First-principles data

When LaAg2Si2 [I4/mmm] is calculated with RPA@r²SCAN, the formation energy is -0.42 eV per atom.
We ran PBEsol+DMFT on YFeI [P-3m1] (on the lattice of YGaI) and found that its largest lasting moment of a d shell in the paramagnet is 1.112 μB, its largest instantaneous moment of a d shell is 2.100 μB and its mass enhancement of the quasiparticles is 2.553.
We ran LDA on B2 NiMn [Pm-3m] and found that its net magnetic moment is 2.05 μB per atom.
When Sc4InN5 [I4/m] is calculated with MACE-MPA-0 (machine-learned potential), the bulk modulus is 184 GPa.
When RbTe3 [No. 12] is calculated with vdW-DF-cx, the calculated band gap is 0.00 eV.
We ran r2SCAN on Ta3HfO8 [No. 47] and found that its energy relative to the I4/mmm order is 0.375 meV/atom.
When Cu5In2 [No. 66] (keeping the Ag5In2 lattice) is calculated with r2SCAN (remark: doubtful: a control may not isolate what it is meant to, or may not be quite as described), the density of states within about 0.4 eV of the Fermi level is 0.346 states/eV per atom.
We ran PBEsol+SOC on NiV2S4 [C2/m] (on the lattice of NiAl2S4) and found that its net magnetic moment is 0.00 μB per atom.
We ran PBEsol on Ga2InAs2Sb [No. 156] and found that its volume is 26.5 Å³ per atom.
When OBr2 [I41/amd] (at 0.5 GPa) is calculated with TM, the calculated band gap is 0.33 eV.
We ran MACE-MPA-0 (machine-learned potential) on Zr2Ta2C3 [No. 12] and found that its bulk modulus is 223 GPa.
When VMo2Si3C6 [No. 156] (+3% uniaxial deformation along [1-100], cell otherwise fixed) is calculated with HSE06, the density of states within about 0.4 eV of the Fermi level is 0.205 states/eV per atom.